Computed values

Calculations on Al3 Cu1 Mo2 (space group No. 123) with PET-OMat-S (machine-learned potential) yield a bulk modulus K of 133 GPa. With mBEEF, we obtain for TaCr3S8 (space group R-3m) (spins up-up-down) a theoretical electronic band gap of 0.0 eV. With r2SCAN, we obtain for Ag1 Ir2 Pt1 W4 (space group No. 25) ((001)-plane biaxial strain: -0.5%) a density of states N(E) averaged over approximately E$_{F}$ ± 0.2 eV of 0.498 states/eV per atom, an energy relative to the unstrained structure of 1.560 meV per atom and a mean in-plane stress (negative in compression) of -3.246 GPa. With r²SCAN+rVV10, we obtain for Mo1 Te8 V1 W2 (space group No. 156) ((0001)-plane biaxial strain: +1.5%) a unit-cell parameter a of 3.613 angstrom, a lattice parameter c of 28.10 angstrom, a density ρ of 8.024 g/cm^3, an average nearest-neighbor distance of 2.732 angstrom, a minimum first-shell distance around Mo of 2.737 angstrom and a largest Mo–ligand distance in the first coordination shell of 2.739 angstrom. With HSE12, we obtain for T-gadolinium tantalate a directional harmonic mean hole mass ⟨1/m$_{h}$*⟩⁻¹ of 1.901 m_e and a maximum site-projected spin moment of 6.954 μB. Calculations on Ni1 Ta1 Ti2 (space group No. 40) with SevenNet-0 (machine-learned potential) yield a bulk modulus K of 155 GPa. With PBEsol, we obtain for Ir1 Mn1 Ni1 Ta1 (space group No. 47) a density of states N(E) averaged over approximately E$_{F}$ ± 0.2 eV of 0.862 states/eV per atom, an average Fermi velocity of 3.230 10⁵ m/s, a spin polarisation of the electronic states near the Fermi level of 7.31 %, a maximum site-projected spin moment of 1.947 μB and a μ$_{orb}$ of the most magnetic element of 0.019 μB. With r2SCAN, we obtain for CaPt4In2Sn (space group R-3m) (on the lattice of CaAu4In2Sn) (remark: doubtful) a density of states N(E) averaged over approximately E$_{F}$ ± 0.2 eV of 0.362 states/eV per atom.